Calculated properties

Q: What does LDA give for TiGe [No. 216]?
A: The relative energy vs. the P63/mmc polymorph is 656.2 meV/atom.

Q: What does optB88-vdW give for Ti3Mo3Al4 [No. 38] (+2.25% shear deformation between [001] and [100])?
A: The calculated VBM–CBM gap is 0.00 eV.